Simulation summary

| compound | system | theory | remark | TS energy relative to separated reactants [eV] | activation energy from the adsorbed state [eV] | adsorbed-product state energy with respect to the isolated reactants [eV] | reaction energy from the separated reactants to the separated products [eV] |
|---|---|---|---|---|---|---|---|
| amorphous SiO2 with 4.1 OH/nm² | reaction O-[C4H12NSi]* + AlMe3 → O-AlMe2* + [C4H12NSi]Me (AlMe3 = trimethylaluminium) at a full inhibitor layer of bis(dimethylamino)dimethylsilane (bound by SiMe2(NMe2)2 + H* → SiC4H12N* + C2H7N; 2.1 per nm²), less one molecule per cell,, 1.45 nm² cell | r2SCAN+rVV10 | not checked against measurements; one patch of a glass that a learned potential made; the reference layer relaxed to a lower form; the slab has a lower form | 0.90 | 2.09 | -0.82 | 0.17 |